DFT results

Crystal	Symmetry	Theory	Result
Zr2GeAs3	P-4m2	r2SCAN	Allen-Dynes logarithmic average frequency ω_ln calculated with the r2SCAN functional 15.3 meV; r2SCAN London penetration depth λ_L in the clean limit 62 nm; intrinsic coherence length ξ_0 from r²SCAN 483 nm; relative width of the superconducting gap distribution on the Fermi surface (r2SCAN functional) 36 %; λ_ep⟨(ħω)²⟩ with the r²SCAN functional 179 meV²
ScIn2S4	R-3m	r2SCAN	Allen-Dynes logarithmic average frequency ω_ln calculated with the r2SCAN functional 9.1 meV; r2SCAN London penetration depth λ_L in the clean limit 129 nm; intrinsic coherence length ξ_0 from r²SCAN 24 nm; relative width of the superconducting gap distribution on the Fermi surface (r2SCAN functional) 47 %; λ_ep⟨(ħω)²⟩ with the r²SCAN functional 249 meV²
TiVC2	R-3m	r2SCAN	Allen-Dynes logarithmic average frequency ω_ln calculated with the r2SCAN functional 36.7 meV; r2SCAN London penetration depth λ_L in the clean limit 51 nm; intrinsic coherence length ξ_0 from r²SCAN 85 nm; relative width of the superconducting gap distribution on the Fermi surface (r2SCAN functional) 63 %; λ_ep⟨(ħω)²⟩ with the r²SCAN functional 1271 meV²
HoCoGe3	I4mm	r2SCAN	Allen-Dynes logarithmic average frequency ω_ln calculated with the r2SCAN functional 14.8 meV; λ_ep⟨(ħω)²⟩ with the r²SCAN functional 108 meV²
ScTiN2	R-3m	r2SCAN	Allen-Dynes logarithmic average frequency ω_ln calculated with the r2SCAN functional 42.0 meV; r2SCAN London penetration depth λ_L in the clean limit 41 nm; intrinsic coherence length ξ_0 from r²SCAN 339 nm; relative width of the superconducting gap distribution on the Fermi surface (r2SCAN functional) 50 %; λ_ep⟨(ħω)²⟩ with the r²SCAN functional 1088 meV²
Hf3ZrN2	Pm	r2SCAN	Allen-Dynes logarithmic average frequency ω_ln calculated with the r2SCAN functional 22.6 meV; r2SCAN London penetration depth λ_L in the clean limit 61 nm; intrinsic coherence length ξ_0 from r²SCAN 573 nm; λ_ep⟨(ħω)²⟩ with the r²SCAN functional 493 meV²
CaHgIn2	I4/mmm	r2SCAN	Allen-Dynes logarithmic average frequency ω_ln calculated with the r2SCAN functional 7.0 meV; r2SCAN London penetration depth λ_L in the clean limit 42 nm; intrinsic coherence length ξ_0 from r²SCAN 449 nm; relative width of the superconducting gap distribution on the Fermi surface (r2SCAN functional) 34 %; λ_ep⟨(ħω)²⟩ with the r²SCAN functional 61 meV²; depairing current density J_d of the defect-free crystal 12.5 MA/cm²
Zr4BN3	Pm-3m	r2SCAN	Allen-Dynes logarithmic average frequency ω_ln calculated with the r2SCAN functional 31.1 meV; r2SCAN London penetration depth λ_L in the clean limit 47 nm; intrinsic coherence length ξ_0 from r²SCAN 111 nm; relative width of the superconducting gap distribution on the Fermi surface (r2SCAN functional) 62 %; λ_ep⟨(ħω)²⟩ with the r²SCAN functional 1065 meV²